At the DD-PBE0 on HSE06 geometries level, Mg on Ga's site next to Mn on Ga's site in wurtzite GaN (P63mc) (charge 0, spin 3/2, about Cs symmetry, nucleus: Ga with 4 N at 1.94 to 1.98 Å, 3.18 Å from the atom with the most spin, mean of 2 alike) (remark: the isotropic part lacks core polarization) shows a gallium-69 contact hyperfine constant of 30.0 MHz and a ⁶⁹Ga anisotropic hyperfine parameter b (A∥ = a + 2b) of 1.94 MHz.